First-principles data

one Ga atom on free-standing graphene with a trivacancy (at the transition state for passing through) was studied in r2SCAN+rVV10 (remark: the spin state depends on the k-mesh; the path didn't fully converge), where its Hirshfeld moment on Ga equals 0.00 Bohr magnetons and its spin moment of the whole cell (N↑ − N↓) equals 0 Bohr magnetons.
lone Ga atom on a substrate-free pristine 1H-MoS2 single layer (at its final position after adsorption) was studied in r2SCAN+rVV10 (remark: the spin state depends on the k-mesh), where its Hirshfeld moment on Ga equals 0.00 Bohr magnetons and its spin moment of the whole cell (N↑ − N↓) equals 1 Bohr magnetons.
Ga single atom on pristine 1T-phase SnS2 monolayer, free-standing (activated state for permeation through the membrane) was studied in r2SCAN+rVV10 (remark: the spin state depends on the k-mesh), where its Hirshfeld moment on Ga equals 0.01 Bohr magnetons and its spin moment of the whole cell (N↑ − N↓) equals 1 Bohr magnetons.
Within r2SCAN+rVV10, Ga single atom on pristine 1T-phase ZrS2 monolayer, free-standing (at its final position after adsorption) (remark: the spin state depends on the k-mesh) is found to have a Hirshfeld moment on Ga of 0.00 Bohr magnetons and a spin moment of the whole cell (N↑ − N↓) of 1 Bohr magnetons.